{"compound": "monoclinic hafnium dioxide", "space_group": "P21/c", "system": "C–La defect pair (C_O–La_Hf), charge 0, spin 1/2, on the O site with 4 Hf at a mean 2.20 Å, about C1 symmetry, nucleus: Hf with 6 O at 2.02 to 2.21 Å and 1 C at 2.49 Å, 2.49 Å from the atom with the most spin", "method": "DD-PBE0 on HSE06 geometries", "Voronoi spin population of the atom [electrons]": 0.059}